Simulation summary

crystal  space group  system  method  Seebeck coefficient at 900 K and a carrier concentration of 1e+18 cm⁻³ [μV K⁻¹]  Seebeck coefficient at 900 K and a carrier concentration of 1e+19 cm⁻³ [μV K⁻¹]  Seebeck coefficient at 900 K and a carrier concentration of 1e+20 cm⁻³ [μV K⁻¹]  Seebeck coefficient at 900 K and a carrier concentration of 1e+21 cm⁻³ [μV K⁻¹]
MgZnSe2  Pmn21  holes  r2SCAN + spin-orbit coupling  708  510  316  144